[DFT (r2SCAN)] alpha-quartz SiO2 in P3221, interstitial Pt, charge 0, atom: O with 2 Si at 1.67 to 1.68 Å and 1 Pt at 2.07 Å, 2.1 Å from the defect: QTAIM atomic charge of O in the ground state = -1.53 e, change in O Bader charge relative to the perfect crystal = 0.09 e